[PET-OMAD-S (machine-learned potential)] CGe2Si5 (I-42m): lowest q = 0 optical phonon frequency ν_opt (minus sign if imaginary) = 139.6 1/cm
[DFT (LDA)] CuCsC2 (P4/mmm, #123), keeping the RbCuC2 lattice: lowest q = 0 optical phonon frequency ν_opt (minus sign if imaginary) = -32.11 1/cm
[DFT-PBEsol] InAgAt4 (I-4, #82), +1.6% equibiaxial strain in (001), other strain components zero: lowest q = 0 optical phonon frequency ν_opt (minus sign if imaginary) = 17.99 1/cm
[DFT (r2SCAN)] HgCd3S3Se (R3m): lowest q = 0 optical phonon frequency ν_opt (minus sign if imaginary) = 21.73 1/cm
[hybrid DFT (HSE06)] W2C (R-3m, #166): lowest q = 0 optical phonon frequency ν_opt (minus sign if imaginary) = 119.7 1/cm
[DFT (r2SCAN)] Ca2SrSSe2 (Immm, #71), -3.6% equibiaxial strain in (001), other strain components zero: lowest q = 0 optical phonon frequency ν_opt (minus sign if imaginary) = 117.4 1/cm, one-third of the trace of the high-frequency dielectric tensor = 4.984, polarization-averaged long-wavelength refractive index = 2.232
[PBEsol+D3] Te (P3121), +1% uniaxial strain along [0001], other dimensions held (remark: doubtful: it relaxed to a cell whose proportions differ from the given one's by over 8%): lowest q = 0 optical phonon frequency ν_opt (minus sign if imaginary) = 81.72 1/cm
[DFT (r2SCAN)] Ir2FeMo (I-4m2, #119): lowest q = 0 optical phonon frequency ν_opt (minus sign if imaginary) = 121.6 1/cm
[DFT-PBEsol] Sr3AsClBr2 (P4/mmm, #123): lowest q = 0 optical phonon frequency ν_opt (minus sign if imaginary) = 26.77 1/cm, one-third of the trace of the high-frequency dielectric tensor = 4.807, polarization-averaged long-wavelength refractive index = 2.192
[hybrid DFT (HSE06)] Pt2YLa (Amm2, #38): lowest q = 0 optical phonon frequency ν_opt (minus sign if imaginary) = 66.87 1/cm
[DFT (r2SCAN)] Ir7Ru (Fm-3m, #225): lowest q = 0 optical phonon frequency ν_opt (minus sign if imaginary) = 108.9 1/cm
[DFT (r2SCAN)] Al3GaN4 (P-43m, #215): lowest q = 0 optical phonon frequency ν_opt (minus sign if imaginary) = 247.1 1/cm, mean phonon thermal conductivity κph at a temperature of 300 K = 127.7 W/mK, Tr(κL)/3 at 300 K with zero isotopic mass variance = 134.2 W/mK
[SG4] Zn4Cd2S3Te3 (P3m1, #156): lowest q = 0 optical phonon frequency ν_opt (minus sign if imaginary) = 17.16 1/cm
[rVV10] InAs (P4/nmm, #129): lowest q = 0 optical phonon frequency ν_opt (minus sign if imaginary) = 57.85 1/cm
[optB88-vdW] WAlS4 (Cmmm), +3.6% shear strain between [100] and [001]: lowest q = 0 optical phonon frequency ν_opt (minus sign if imaginary) = -127.2 1/cm
[SevenNet-l3i5 (machine-learned potential)] InCo2Cr (Fm-3m, #225), keeping the TiCo2In lattice: lowest q = 0 optical phonon frequency ν_opt (minus sign if imaginary) = -35.58 1/cm